DFT results

titanium vanadium carbide (TiV₄C₅) (R3̄m) | DFT-r2SCAN | net spin moment: 0.00 μB/atom
yttrium tungsten oxide (Y₂W₃O₁₂) (C2/c) | DFT-r2SCAN | net spin moment: 0.00 μB/atom
Ca2BiSbO6 (P21/c) | DFT-r2SCAN | net spin moment: 0.00 μB/atom
GaS (R-3m) | HSEsol | net spin moment: 0.00 μB/atom
CuNd₂SbSe₅ (Pnma) | r2SCAN+rVV10 (remark: 4f moments left out) | net spin moment: 0.00 μB/atom
BeAlSnP3 (Imm2) | DFT-r2SCAN | net spin moment: 0.00 μB/atom
GaSbTe (R3̄m) | r2SCAN+rVV10 | net spin moment: 0.00 μB/atom
magnesium titanium oxide (MgTi₂O₅) (Cc) | DFT-r2SCAN | net spin moment: 0.00 μB/atom
GeSiB23As23 (P3m1) | r2SCAN+rVV10 | net spin moment: 0.00 μB/atom
Sc-Nb-Sn compound ScNb₅Sn₂ (P4̄m2) | DFT-PBEsol | net spin moment: 0.00 μB/atom
Sc₆LiB₈N₃ (P3̄m1) | DFT-r2SCAN | net spin moment: 0.00 μB/atom
Na2NbN2 (R-3m) | r2SCAN+rVV10 | net spin moment: 0.00 μB/atom
ZnP2N4 (I-4) | DFT-r2SCAN | net spin moment: 0.00 μB/atom
Sr4Hf2Ta9Fe10Sb11S4 (I-4m2) | DFT-r2SCAN | net spin moment: 0.00 μB/atom
Lu₂Ca₂NaAsSe₂S₂ (C2/m) | r2SCAN+rVV10 | net spin moment: 0.00 μB/atom
Fe-Pd compound Fe₂Pd (Immm) | DFT-r2SCAN | net spin moment: 2.13 μB/atom
KSiAsTe (Pca2₁) | DFT-r2SCAN | net spin moment: 0.00 μB/atom
calcium silver oxide (Ca₂AgO₃) (P1̄) | DFT-r2SCAN | net spin moment: 0.00 μB/atom
Mn-Al compound Mn₂Al₃ (I4/mmm) | DFT-r2SCAN | net spin moment: 0.00 μB/atom
Y₂LaSr₂Se₄I₂ (P3̄m1) | r2SCAN+rVV10 | net spin moment: 0.00 μB/atom
TaTiBaKO₆ (R3m) | DFT-r2SCAN | net spin moment: 0.00 μB/atom
TaMgLaSrO₆ (Pc) | DFT-HSE06 | net spin moment: 0.00 μB/atom
molybdenum germanide (Mo₅Ge₃) (I4/mcm) | DFT-r2SCAN | net spin moment: 0.00 μB/atom
platinum copper silicide (PtCuSi) (Pnma) | DFT-r2SCAN | net spin moment: 0.00 μB/atom
Zn₃LaSrNaO₆ (P1) | DFT-r2SCAN | net spin moment: 0.00 μB/atom
Zr₂AlSc₂MgN₆ (C2/m) | DFT-r2SCAN | net spin moment: 0.00 μB/atom
scandium hafnium nitride (ScHf₃N₄) (Pm3̄m) | DFT-r2SCAN | net spin moment: 0.00 μB/atom
MgMnTeO6 (P-31c) | DFT-HSE06 | net spin moment: 0.00 μB/atom
β-WB (Cmcm) | DFT-r2SCAN | net spin moment: 0.00 μB/atom
sodium aluminum fluoride (NaAlF₄) (Cmcm) | r2SCAN+rVV10 | net spin moment: 0.00 μB/atom
GaZn₃MgAsSe₄ (R3m) | DFT-r2SCAN | net spin moment: 0.00 μB/atom
SrZrSb (P4/nmm) | DFT-r2SCAN | net spin moment: 0.00 μB/atom